DFT results

Zr3S4Te2 (P3m1, No. 156), neutral zirconium vacancy (VZr) (site 3 of 3), 36-atom cell, from the pure elements by r2SCAN (remark: doubtful: it includes the strain energy of another functional's geometry) → formation enthalpy 5.13 eV
luzonite Cu3AsS4, substitutional gallium on the arsenic site (GaAs), 1 in 5 by PBEsol → near-Fermi-level density of states (DOS, window half-width ≈ 0.4 eV) 0.360 states/eV per atom
ordered Hf0.75Ti0.25SSe, 2D form by EV93 → electron affinity 4.95 eV
ordered Ba0.5Ca0.5IrN (P-4m2, No. 115) by r2SCAN → lattice constant a 3.751 Å, lattice constant c 7.896 Å
PdAu3In3Sn3 (P3m1, No. 156), neutral gold vacancy (VAu) (next to 1 Au, 1 In and 6 Sn), 30-atom cell by HISS → near-Fermi-level density of states (DOS, window half-width ≈ 0.4 eV) 0.292 states/eV per atom
YPt6Ga (P4/mmm, No. 123), neutral platinum vacancy (VPt) (next to 8 Pt and 4 Y), 32-atom cell, from the pure elements by MACE-MPA-0 (machine-learned potential) → formation enthalpy 1.58 eV
ScCuB (100) (Cmcm, No. 63), 5.1 Å film by HSE06 (remark: doubtful: it includes the strain energy of another functional's geometry) → surface energy 2.29 J/m2
TiNi5As (P4/mmm, No. 123) by PBEsol+DMFT → largest screened d-shell local moment in the paramagnetic phase 0.050 Bohr magnetons, largest instantaneous d-shell magnetic moment 1.601 Bohr magnetons